{"compound": "NaHoF4", "space_group": "I41/a", "system": "gap: HSE06, wavelength: 589, thickness: 500", "method": "r²SCAN with independent particles and HSE06's gap, where absorption reaches 1 per μm", "remark": "0.42 eV above the gap", "E(α = 1 μm⁻¹) [eV]": 9.76}
{"compound": "Ca₇Si₃O", "space_group": "Cmcm", "method": "an independent-particle absorption spectrum (r²SCAN, shifted to HSE06's gap)", "E(α = 1 μm⁻¹) [eV]": 0.22, "static birefringence Δn (IPA)": 2.280, "polarization anisotropy of the absorption onset [eV]": 0.40, "zero-frequency IPA refractive index n(0)": 4.50, "ion-clamped dielectric constant within the independent-particle approximation (IPA)": 20.23, "theoretical maximum solar cell efficiency for a film 50 nm thick [%]": 1.1}
{"compound": "AlCr₃RhO₁₂", "space_group": "R3̄", "method": "r²SCAN+U with independent particles and r²SCAN+U's gap, where absorption reaches 1 per μm", "E(α = 1 μm⁻¹) [eV]": 1.25}
{"compound": "CaLaZnNbN₄", "space_group": "I4̄", "method": "r²SCAN with independent particles and HSE06's gap, where absorption reaches 1 per μm", "remark": "by direct transitions alone, 0.22 eV above the indirect gap", "E(α = 1 μm⁻¹) [eV]": 3.44}
{"compound": "Pb₂ZnO₃", "space_group": "Cmc2₁", "method": "r²SCAN with independent particles and HSE06's gap, where absorption reaches 1 per μm", "remark": "by direct transitions alone, 0.05 eV above the indirect gap", "E(α = 1 μm⁻¹) [eV]": 3.66}
{"compound": "B₃N₂", "space_group": "I4̄3d", "method": "r²SCAN with independent particles and HSE06's gap, where absorption reaches 1 per μm", "remark": "by direct transitions alone, 0.25 eV above the indirect gap", "E(α = 1 μm⁻¹) [eV]": 2.76}
{"compound": "Sr₂OsMoO₆", "space_group": "P2₁/c", "method": "r²SCAN+U with independent particles and r²SCAN+U's gap, where absorption reaches 1 per μm", "remark": "by direct transitions alone, 0.35 eV above the indirect gap", "E(α = 1 μm⁻¹) [eV]": 1.17}
{"compound": "NaScTi₂O₆", "space_group": "R3̄", "system": "gap: HSE06, wavelength: 589, thickness: 500", "method": "r²SCAN with independent particles and HSE06's gap, where absorption reaches 1 per μm", "E(α = 1 μm⁻¹) [eV]": 5.39}
{"compound": "Mg3P16Te3", "space_group": "Pmn21", "method": "r²SCAN+rVV10 with independent particles and HSE06's gap, where absorption reaches 1 per μm", "E(α = 1 μm⁻¹) [eV]": 1.10}
{"compound": "ilmenite-type CuVO3", "space_group": "R-3", "system": "gap: G0W0, wavelength: 589, thickness: 30", "method": "r²SCAN+U with independent particles and G0W0's gap, where absorption reaches 1 per μm", "remark": "by direct transitions alone, 0.08 eV above the indirect gap", "E(α = 1 μm⁻¹) [eV]": 0.54}
{"compound": "Tl₄RaSe₇", "space_group": "Pmn2₁", "method": "an independent-particle absorption spectrum (r²SCAN+rVV10, shifted to HSE06's gap)", "remark": "by direct transitions alone, 0.19 eV above the indirect gap", "E(α = 1 μm⁻¹) [eV]": 1.13}
{"compound": "Mg₂AuAlO₄", "space_group": "P2/m", "method": "r²SCAN with independent particles and HSE06's gap, where absorption reaches 1 per μm", "remark": "by direct transitions alone, 0.76 eV above the indirect gap", "E(α = 1 μm⁻¹) [eV]": 2.93}
{"compound": "CsGaSb₄", "space_group": "Pnma", "system": "gap: G0W0, wavelength: 589, thickness: 30", "method": "r²SCAN+rVV10 with independent particles and G0W0's gap, where absorption reaches 1 per μm", "E(α = 1 μm⁻¹) [eV]": 1.30}
{"compound": "InGa2N3", "space_group": "Cc", "system": "gap: own, wavelength: 1550, thickness: 500", "method": "r²SCAN with independent particles and r²SCANh's gap, where absorption reaches 1 per μm", "E(α = 1 μm⁻¹) [eV]": 1.88}
{"compound": "KNaAuSb", "space_group": "Pmmn", "method": "r²SCAN+rVV10 with independent particles and HSE06's gap, where absorption reaches 1 per μm", "remark": "0.36 eV above the gap", "E(α = 1 μm⁻¹) [eV]": 1.42}
{"compound": "W₅Si₃Te₃Se₇S₆", "space_group": "Pm", "system": "gap: HSE06, wavelength: 589, thickness: 500", "method": "r²SCAN+rVV10 with independent particles and HSE06's gap, where absorption reaches 1 per μm", "E(α = 1 μm⁻¹) [eV]": 1.85}